Within rev-vdW-DF2, PoBiBr in P3m1 is found to have a hole mass (harmonic mean over directions) of 0.654 m_e, a shear modulus (Hill average) of 13.22 GPa, a Young's modulus (Hill average) of 33.75 GPa, an elastic constant C11 of 50.77 GPa and an elastic constant C12 of 15.31 GPa. KAuCdSe2 in P2/c was studied in mBEEF, where its hole mass (harmonic mean over directions) equals 0.875 m_e. Within rev-vdW-DF2, TeSeO4 in C2 is found to have a hole mass (harmonic mean over directions) of 1.047 m_e and an energy relative to the Pmmn order of -5.334 meV/atom. GaAl3BP5 in R3m (+1% biaxial strain in the (10-10) plane, other dimensions held) was studied in r2SCAN meta-GGA, where its hole mass (harmonic mean over directions) equals 0.318 m_e, its energy relative to the unstrained cell equals 2.719 meV/atom and its mean in-plane stress, positive in tension equals 2.328 GPa. Pb3Zn2CdS3Se3 in Cm was studied in r2SCAN meta-GGA, where its hole mass (harmonic mean over directions) equals 0.759 m_e. VPO5 in P42/mbc (+2% axial strain along [001] at fixed cross-section) was studied in DFT (PBEsol), where its hole mass (harmonic mean over directions) equals 3.907 m_e, its energy relative to the unstrained cell equals 2.958 meV/atom and its uniaxial stress, positive in tension equals 3.614 GPa. C2H6N4Se2 in P21/c (under 3 GPa) was studied in BEEF-vdW, where its hole mass (harmonic mean over directions) equals 1.404 m_e. NaAsF4 in Pmn21 was studied in DFT (PBEsol) (remark: doubtful), where its hole mass (harmonic mean over directions) equals 3.417 m_e. MgLa2GeO6 in R-3 (-1% biaxial strain in the (0001) plane) was studied in HSE06 hybrid DFT (remark: doubtful), where its hole mass (harmonic mean over directions) equals 1.660 m_e. AgAl3P2Se2 in P-4m2 (using the AgAl3As2Se2 cell parameters) was studied in HSE06 hybrid DFT (remark: doubtful), where its hole mass (harmonic mean over directions) equals 0.544 m_e. Within TASK, davemaoite (CaSiO3) in Pm-3m (under uniaxial strain of -1.5% in the [001] direction) (remark: doubtful) is found to have a hole mass (harmonic mean over directions) of 0.857 m_e. Within mBEEF, BaHfAs2O8 in C2/m (remark: doubtful) is found to have a hole mass (harmonic mean over directions) of 3.970 m_e. LiHfCoGe in F-43m was studied in WC, where its hole mass (harmonic mean over directions) equals 1.173 m_e, its shear modulus (Hill average) equals 86.27 GPa, its Young's modulus (Hill average) equals 216.6 GPa, its elastic constant C11 equals 235.9 GPa and its elastic constant C12 equals 103.6 GPa. Na2BeGeAs2 in P3m1 was studied in r2SCAN meta-GGA (remark: doubtful), where its hole mass (harmonic mean over directions) equals 0.633 m_e. Sr2PI in R-3m (using the Sr2AsI cell parameters) was studied in DFT (PBEsol), where its hole mass (harmonic mean over directions) equals 0.703 m_e, its shear modulus (Hill average) equals 17.77 GPa, its Young's modulus (Hill average) equals 43.63 GPa, its elastic constant C11 equals 56.98 GPa and its elastic constant C12 equals 14.09 GPa. Within DFT (PBEsol), AlGa3N4 in Amm2 is found to have a hole mass (harmonic mean over directions) of 0.669 m_e. BaZr4O9 in Pmmn (using the BaTi4O9 cell parameters) was studied in DFT (PBEsol), where its hole mass (harmonic mean over directions) equals 1.524 m_e. Within SCAN, YLiO2 in P63/mmc is found to have a hole mass (harmonic mean over directions) of 1.384 m_e. Within rev-vdW-DF2, As2SO2 in C2 (+4.5% biaxial strain in the (001) plane) is found to have a hole mass (harmonic mean over directions) of 1.058 m_e, an energy relative to the unstrained cell of 14.89 meV/atom and a mean in-plane stress, positive in tension of 2.671 GPa. Ba2YNbO6 in Fm-3m was studied in DFT (PBEsol) (remark: doubtful), where its hole mass (harmonic mean over directions) equals 1.394 m_e. Sr2CaMgCl8 in Cmmm was studied in PBEsol+D3(BJ), where its hole mass (harmonic mean over directions) equals 2.574 m_e. Within BLYP+D3, Sr2CaNP in Imma is found to have a hole mass (harmonic mean over directions) of 0.349 m_e. Within DFT-LDA, C3H9In in P42/n (under 3 GPa) is found to have a hole mass (harmonic mean over directions) of 1.229 m_e. CI2Se4 in Pna21 (under 4 GPa) was studied in r2SCAN+rVV10, where its hole mass (harmonic mean over directions) equals 1.440 m_e.